First-principles data

## Zr$_{3}$TiZn$_{2}$N$_{2}$ (No. 6)
DFT (PBEsol) results
longitudinal wave velocity of the polycrystalline aggregate: 6.018 km/s
transverse wave speed c$_{T}$ in a polycrystalline solid: 3.399 km/s
Θ$_{D}$ (elastic): 457.6 K

## Na$_{2}$LaBiSe$_{2}$S$_{2}$ (No. 10)
DFT (PBEsol) results
longitudinal wave velocity of the polycrystalline aggregate: 3.725 km/s
transverse wave speed c$_{T}$ in a polycrystalline solid: 2.134 km/s
Θ$_{D}$ (elastic): 239.3 K